crystal & case & functional & remark & shortest Ti–Si bond length [Å] & d_max(Ti–Si) [Å] & Ti–S(ads) bond length [Å] \\
\hline
bare C54-phase TiSi2(001) & surface Ti atom (bonded to 8 Si, and to S of the adsorbate; 0.1 Å below the adsorbate-free surface's top heavy atom) beside reacted SOCl2 (split into S (on Si and Ti), O (on Si and Ti) and 2 × Cl (on Ti)), coverage 0.64 per nm² & r²SCAN+rVV10 & the thin slab distorts; the surface is metastable, as it has a lower form; other products may be lower & 2.54 & 3.02 & 2.52 \\